DFT results

FeCoSi(010) (space group #12) by r2SCAN -> electron work function 4.8 eV
AgMo2O2(PO4)(P2O7) (space group P21/c) by r2SCAN+U -> shear modulus μ 34 GPa, elastic modulus (E) 86 GPa
SrLaMnSbO6 (space group Pc), (010) surface by r2SCAN+U -> VBM depth below vacuum 4.9 eV
NdMnGe (space group #129) by r2SCAN -> E<sub>form</sub> -0.7 eV per atom
In<sub>3</sub>O<sub>4</sub> (space group #71) by r2SCAN -> E<sub>form</sub> -1.6 eV per atom
Ta<sub>4</sub>Nb<sub>2</sub>MnFe<sub>6</sub>H<sub>3</sub> (space group #155), double counting: fixed, bands: r2scan, kelvin: 600 by r2SCAN+DMFT at 600 K with a fixed double counting -> minimum of the magnetic-ion character at the VBM and at the CBM (DMFT, 0 if gapless or if the gap is set by a wide band) 0.00 %
BaRu2O5 (space group R3m) by r2SCAN -> density ρ 6.84 g/cc, signed distance to the hull of all other phases (positive above) 30 meV per atom, cohesive energy 5.30 eV per atom, DOS at E<sub>F</sub> 0.25 per eV per atom
SrCaTiO<sub>4</sub> (space group #129), compare: mixture by PBEsol against the same mixture relaxed again -> E(compound) − E(competing-phase mixture) in PBEsol 42 meV per atom
MgNiBO<sub>4</sub> (space group #62) by r2SCAN+U -> bulk elastic modulus 167 GPa
Ni<sub>5</sub>Mn<sub>4</sub>Al<sub>6</sub>Ge<sub>3</sub>O<sub>24</sub> (space group #12) by r2SCAN -> magnetization M 0.0 μ_B/atom
TaMnAl (space group Cmcm) by r2SCAN with spin-orbit coupling in second variation -> r2SCAN orbital moment on the atom with the largest magnetic moment -0.005 Bohr magnetons
Si<sub>2</sub>B<sub>11</sub>P (space group #36) by diffusion Monte Carlo on cohesion (with LDA's fixed nodes) -> E<sub>coh</sub> (DMC) 5.74 eV per atom